First-principles data

formula	space group	theory	ν of the strongest IR band [cm⁻¹]	maximum IR mode intensity [km/mol]	total IR intensity [km/mol]	largest ω_LO among the polar modes [cm⁻¹]
BiPtSbO6	No. 163	r²SCAN	498	3265	7442	656
BaBi3Fe3TiO12	R3	r²SCAN+U and HSE06	247	4041	25013	772
BeSiP2	I-42d	r²SCAN	581	614	1283	617
Ca4SiN4	No. 14	r²SCAN	621	952	9471	808
Ba4TeS3	Cmmm	r²SCAN+rVV10 and r²SCAN	141	649	2585	238
Bi2Cu(SeO3)4	P21/c	r²SCAN and HSE06	647	1775	12954	842
Rb4PbO4	P-1	r²SCAN	488	531	3031	565
Ca3Ga2P4	No. 15	r²SCAN	271	1308	5280	387
YAgHfS4	No. 74	r²SCAN	205	588	3474	341
C16H20CoO10	P-1	r²SCAN+rVV10 and HSE06	3504	4073	23723	3581
Zn5TeSe4	I-4m2	r²SCAN	200	695	1696	239
ZnInGaTe3S	P1	r²SCAN+rVV10 and r²SCAN	313	404	1536	333
PtSiS	Pca21	r²SCAN	452	381	1481	485
BaY2O4	No. 227	r²SCAN	223	2314	5640	553
t-AlF3	-	r²SCAN	316	267	1464	822
Ga2(HPO3)3	No. 176	r²SCAN	1182	2348	10321	2537